Tl2Pt2O7 (space group Fd-3m), electrons | HSE06 + spin-orbit coupling | Seebeck coefficient at 300 K (doping 1e+18 per cm³): -390 μV/K | Seebeck coefficient at 300 K (doping 1e+19 per cm³): -201 μV/K | Seebeck coefficient at 300 K (doping 1e+20 per cm³): -64 μV/K
coulsellite (Na3CaMg3AlF14), hole transport | r2SCAN + spin-orbit coupling (remark: The holes are so heavy that they may hop rather than move in bands, which the calculation assumes) | Seebeck coefficient at 600 K (doping 1e+18 per cm³): 878 μV/K | Seebeck coefficient at 600 K (doping 1e+19 per cm³): 680 μV/K | Seebeck coefficient at 600 K (doping 1e+20 per cm³): 482 μV/K | Seebeck coefficient at 600 K (doping 1e+21 per cm³): 285 μV/K